Calculated properties

Q: What does RPBE give for NH₃ adsorbed on the clean Cu(100) surface (intact molecule, surface coverage 0.99 nm^-2)?
A: The shortest bond from adsorbate N to surface Cu is 2.16 Å.